Calculated properties

Sn_3 cluster adsorbed on Co(0001), lowest-energy 3D or upright configuration by RPBE → shortest intracluster Sn–Sn distance 2.89 Å, shortest distance to a surface Co atom 2.59 Å, total Bader charge of the cluster 0.37 e, cluster net spin magnetic moment from Hirshfeld analysis 0.1 μB, adhesion energy from a single-point free-cluster reference at the supported geometry (positive if bound) 4.26 eV
a 2-atom Sn cluster on bare GaN(10-10), lowest flat-lying form by r2SCAN+rVV10 → shortest intracluster Sn–Sn distance 2.87 Å, shortest distance to a surface N atom 2.27 Å, total Bader charge of the cluster 0.72 e, cluster net spin magnetic moment from Hirshfeld analysis 0.0 μB, adhesion energy from a single-point free-cluster reference at the supported geometry (positive if bound) 3.85 eV
Sn_3 cluster adsorbed on Ti(0001), lowest-energy 2D structure, lying flat by DFT (PBEsol) (remark: the program warned about an electronic state; the slab's magnetism may be an artefact) → shortest intracluster Sn–Sn distance 3.13 Å, shortest distance to a surface Ti atom 2.71 Å, cluster net spin magnetic moment from Hirshfeld analysis 0.0 μB, adhesion energy from a single-point free-cluster reference at the supported geometry (positive if bound) 8.47 eV
Sn_3/MgO(100) (clean surface), lowest-energy 2D structure, lying flat by r2SCAN+rVV10 → shortest intracluster Sn–Sn distance 2.98 Å, shortest distance to a surface O atom 2.33 Å, total Bader charge of the cluster -0.28 e, cluster net spin magnetic moment from Hirshfeld analysis 0.0 μB, adhesion energy from a single-point free-cluster reference at the supported geometry (positive if bound) 2.11 eV
Sn_3 cluster on hydroxylated α-Al₂O₃(0001) with 15.3 bridging OH groups per nm², lowest-energy 3D or upright configuration by r2SCAN+rVV10 → shortest intracluster Sn–Sn distance 2.75 Å, shortest distance to a surface O atom 2.38 Å, total Bader charge of the cluster 0.11 e, cluster net spin magnetic moment from Hirshfeld analysis 0.0 μB, adhesion energy from a single-point free-cluster reference at the supported geometry (positive if bound) 1.59 eV